Al(acac)(CH3)2 adsorbed on Al-terminated RuAl(100), acac: acetylacetonate; rev-vdW-DF2; change in zero-point energy upon adsorption: -0.02 eV; total net Bader charge summed over the adsorbate atoms: -1.83 e; Δφ on adsorption at 1.61 nm² per adsorbate: 0.15 eV; top harmonic vibrational frequency of the adsorbed species: 3050 cm⁻¹
CHCCHCO adsorbed on the (111) facet of CoSi2 with Si as the terminating layer; rev-vdW-DF2; change in zero-point energy upon adsorption: 0.09 eV; total net Bader charge summed over the adsorbate atoms: -2.46 e; Δφ on adsorption at 1.12 nm² per adsorbate: -0.07 eV; top harmonic vibrational frequency of the adsorbed species: 3033 cm⁻¹
C2H6 adsorbed on Si-terminated IrSi(011) (axes b < a < c); rev-vdW-DF2; change in zero-point energy upon adsorption: 0.01 eV; total net Bader charge summed over the adsorbate atoms: -0.02 e; Δφ on adsorption at 1.57 nm² per adsorbate: -0.08 eV; top harmonic vibrational frequency of the adsorbed species: 3002 cm⁻¹
MoCl5 adsorbed on Si-terminated hexagonal MoSi2(10-11); rev-vdW-DF2 (remark: the surface itself rearranges); change in zero-point energy upon adsorption: 0.03 eV; total net Bader charge summed over the adsorbate atoms: -1.74 e; Δφ on adsorption at 1.07 nm² per adsorbate: 0.43 eV; top harmonic vibrational frequency of the adsorbed species: 339 cm⁻¹
Mo(321) with adsorbed AlBr; rev-vdW-DF2 (remark: some starts fell apart, so it may be short-lived); change in zero-point energy upon adsorption: 0.04 eV; total net Bader charge summed over the adsorbate atoms: 0.10 e; Δφ on adsorption at 1.11 nm² per adsorbate: -0.10 eV; top harmonic vibrational frequency of the adsorbed species: 310 cm⁻¹
CH2NH/t-WSi2(112) (Si-terminated); rev-vdW-DF2; change in zero-point energy upon adsorption: 0.07 eV; total net Bader charge summed over the adsorbate atoms: -1.31 e; Δφ on adsorption at 1.24 nm² per adsorbate: -0.32 eV; top harmonic vibrational frequency of the adsorbed species: 3380 cm⁻¹
Ru(0001) with adsorbed CH4; rev-vdW-DF2; change in zero-point energy upon adsorption: 0.01 eV; total net Bader charge summed over the adsorbate atoms: -0.02 e; Δφ on adsorption at 1.02 nm² per adsorbate: -0.15 eV; top harmonic vibrational frequency of the adsorbed species: 3054 cm⁻¹
SiI3N(C(CH3)(NCH3))(CH3) fragment on Ni–Si-terminated NiSi (111); rev-vdW-DF2 (remark: a lower, chelated state may have been missed; some starts fell apart, so it may be short-lived); change in zero-point energy upon adsorption: -0.01 eV; total net Bader charge summed over the adsorbate atoms: -1.15 e; Δφ on adsorption at 1.54 nm² per adsorbate: -0.50 eV; top harmonic vibrational frequency of the adsorbed species: 3025 cm⁻¹
CH3NH2/HfN(100) with mixed Hf/N termination; rev-vdW-DF2 (remark: the program warned about an electronic state); change in zero-point energy upon adsorption: 0.07 eV; total net Bader charge summed over the adsorbate atoms: -0.04 e; Δφ on adsorption at 1.03 nm² per adsorbate: -0.39 eV; top harmonic vibrational frequency of the adsorbed species: 3354 cm⁻¹
Si-terminated HfSi(210) (lattice constants b < c < a) with adsorbed H2O; rev-vdW-DF2; change in zero-point energy upon adsorption: 0.08 eV; total net Bader charge summed over the adsorbate atoms: -0.01 e; Δφ on adsorption at 1.07 nm² per adsorbate: -0.59 eV; top harmonic vibrational frequency of the adsorbed species: 3651 cm⁻¹
Al(N(CH3)2)F2 adsorbate on Al3Ti(110) with Al termination; rev-vdW-DF2; change in zero-point energy upon adsorption: 0.02 eV; total net Bader charge summed over the adsorbate atoms: -1.06 e; Δφ on adsorption at 1.4 nm² per adsorbate: 0.00 eV; top harmonic vibrational frequency of the adsorbed species: 3000 cm⁻¹
HCHO adsorbed on δ-Ni2Si(100) (b < a < c setting) with Ni termination; rev-vdW-DF2; change in zero-point energy upon adsorption: 0.07 eV; total net Bader charge summed over the adsorbate atoms: -0.93 e; Δφ on adsorption at 1.05 nm² per adsorbate: 0.03 eV; top harmonic vibrational frequency of the adsorbed species: 2999 cm⁻¹
C2H2 adsorbed on Si-terminated PtSi(011) (axes b < a < c); rev-vdW-DF2; change in zero-point energy upon adsorption: 0.1 eV; total net Bader charge summed over the adsorbate atoms: -1.22 e; Δφ on adsorption at 1.58 nm² per adsorbate: -0.32 eV; top harmonic vibrational frequency of the adsorbed species: 3036 cm⁻¹
AlHI2/IrAl(110) with mixed Al/Ir termination; rev-vdW-DF2 (remark: a bond is so stretched that an adsorbate may be little more than its pieces; some starts fell apart, so it may be short-lived); change in zero-point energy upon adsorption: 0.03 eV; total net Bader charge summed over the adsorbate atoms: 0.47 e; Δφ on adsorption at 1.02 nm² per adsorbate: 0.19 eV; top harmonic vibrational frequency of the adsorbed species: 1953 cm⁻¹
SiF2 adsorbed on Ru/Si-terminated CsCl-type RuSi(110); rev-vdW-DF2; change in zero-point energy upon adsorption: 0.06 eV; total net Bader charge summed over the adsorbate atoms: 0.18 e; Δφ on adsorption at 0.97 nm² per adsorbate: 0.50 eV; top harmonic vibrational frequency of the adsorbed species: 837 cm⁻¹
RhCl3 adsorbed on Si-terminated MnP-type RhSi(011) (axes b < a < c); rev-vdW-DF2 (remark: some starts fell apart, so it may be short-lived); change in zero-point energy upon adsorption: 0.02 eV; total net Bader charge summed over the adsorbate atoms: -1.63 e; Δφ on adsorption at 1.58 nm² per adsorbate: 0.46 eV; top harmonic vibrational frequency of the adsorbed species: 294 cm⁻¹
HCl adsorbed at the Al-terminated γ-TiAl(110) surface; rev-vdW-DF2; change in zero-point energy upon adsorption: 0.01 eV; total net Bader charge summed over the adsorbate atoms: -0.13 e; Δφ on adsorption at 1.37 nm² per adsorbate: 0.29 eV; top harmonic vibrational frequency of the adsorbed species: 2370 cm⁻¹
Al(C2H5)2(dmap) adsorbed on Al-terminated θ-CuAl2(001), dmap: 1-dimethylamino-2-propoxide; rev-vdW-DF2; change in zero-point energy upon adsorption: 0.01 eV; total net Bader charge summed over the adsorbate atoms: -0.64 e; Δφ on adsorption at 1.83 nm² per adsorbate: -0.71 eV; top harmonic vibrational frequency of the adsorbed species: 3066 cm⁻¹
AlCp adsorbed on Al-terminated Al3Ta(110); rev-vdW-DF2; change in zero-point energy upon adsorption: 0.01 eV; Δφ on adsorption at 1.4 nm² per adsorbate: -0.31 eV; top harmonic vibrational frequency of the adsorbed species: 3128 cm⁻¹
CH3NCH2 adsorbed on Al/Ni-terminated NiAl(110); rev-vdW-DF2; change in zero-point energy upon adsorption: 0.05 eV; total net Bader charge summed over the adsorbate atoms: -1.10 e; Δφ on adsorption at 0.94 nm² per adsorbate: -0.51 eV; top harmonic vibrational frequency of the adsorbed species: 2981 cm⁻¹
adsorbed Mo(CO)6 on β-phase Mo2N(001) with a mixed Mo–N termination; rev-vdW-DF2; change in zero-point energy upon adsorption: -0.05 eV; total net Bader charge summed over the adsorbate atoms: -2.54 e; Δφ on adsorption at 1.62 nm² per adsorbate: 0.69 eV; top harmonic vibrational frequency of the adsorbed species: 2014 cm⁻¹
SiFI3 adsorbed on the (111) facet of NiSi2 with Si as the terminating layer; rev-vdW-DF2; change in zero-point energy upon adsorption: 0.01 eV; total net Bader charge summed over the adsorbate atoms: -0.01 e; Δφ on adsorption at 1.15 nm² per adsorbate: 0.12 eV; top harmonic vibrational frequency of the adsorbed species: 857 cm⁻¹
AlH2(CH3) adsorbed on Al/Co-terminated CoAl(110); rev-vdW-DF2; change in zero-point energy upon adsorption: 0.02 eV; total net Bader charge summed over the adsorbate atoms: 0.45 e; Δφ on adsorption at 0.91 nm² per adsorbate: -0.40 eV; top harmonic vibrational frequency of the adsorbed species: 3024 cm⁻¹
Rh(111) with adsorbed CH3NHCHCH2; rev-vdW-DF2; change in zero-point energy upon adsorption: 0.06 eV; total net Bader charge summed over the adsorbate atoms: 0.10 e; Δφ on adsorption at 1.01 nm² per adsorbate: -1.24 eV; top harmonic vibrational frequency of the adsorbed species: 3313 cm⁻¹
SiFI3 adsorbed on the (10-12) facet of TaSi2 with Si as the terminating layer; rev-vdW-DF2; change in zero-point energy upon adsorption: 0.01 eV; total net Bader charge summed over the adsorbate atoms: -0.01 e; Δφ on adsorption at 1.53 nm² per adsorbate: 0.05 eV; top harmonic vibrational frequency of the adsorbed species: 856 cm⁻¹
Cu(111) with adsorbed SiH(CH3)3; rev-vdW-DF2; change in zero-point energy upon adsorption: -0.01 eV; total net Bader charge summed over the adsorbate atoms: 0.05 e; Δφ on adsorption at 0.9 nm² per adsorbate: -0.90 eV; top harmonic vibrational frequency of the adsorbed species: 3017 cm⁻¹
SiH2F2 adsorbed on Si-terminated ZrSi2(021) (axes c < a < b); rev-vdW-DF2; change in zero-point energy upon adsorption: 0.02 eV; total net Bader charge summed over the adsorbate atoms: -0.12 e; Δφ on adsorption at 0.92 nm² per adsorbate: 0.26 eV; top harmonic vibrational frequency of the adsorbed species: 2241 cm⁻¹
O2 adsorbed on Si-terminated Mo5Si3(110); rev-vdW-DF2 (remark: some starts fell apart, so it may be short-lived); change in zero-point energy upon adsorption: 0.05 eV; total net Bader charge summed over the adsorbate atoms: -1.61 e; Δφ on adsorption at 1.01 nm² per adsorbate: 0.54 eV; top harmonic vibrational frequency of the adsorbed species: 627 cm⁻¹
SiCl2/Ti5Si3(0001) with mixed Si/Ti termination; rev-vdW-DF2 (remark: the program warned about an electronic state; some starts fell apart, so it may be short-lived); change in zero-point energy upon adsorption: 0.04 eV; total net Bader charge summed over the adsorbate atoms: -1.00 e; Δφ on adsorption at 1.44 nm² per adsorbate: 0.20 eV; top harmonic vibrational frequency of the adsorbed species: 392 cm⁻¹
atomic Zn adsorbed on Ni(111); rev-vdW-DF2; change in zero-point energy upon adsorption: 0.02 eV; total net Bader charge summed over the adsorbate atoms: 0.24 e; Δφ on adsorption at 0.85 nm² per adsorbate: -0.50 eV; top harmonic vibrational frequency of the adsorbed species: 166 cm⁻¹
W(110) with adsorbed SiCl3CH3; rev-vdW-DF2; change in zero-point energy upon adsorption: 0 eV; total net Bader charge summed over the adsorbate atoms: -0.09 e; Δφ on adsorption at 1.14 nm² per adsorbate: -0.81 eV; top harmonic vibrational frequency of the adsorbed species: 3031 cm⁻¹
Mo(C6H6)2 adsorbed on the (110) facet of Mo3Si with Si as the terminating layer; rev-vdW-DF2; change in zero-point energy upon adsorption: 0.03 eV; total net Bader charge summed over the adsorbate atoms: 0.31 e; Δφ on adsorption at 2.03 nm² per adsorbate: -1.02 eV; top harmonic vibrational frequency of the adsorbed species: 3096 cm⁻¹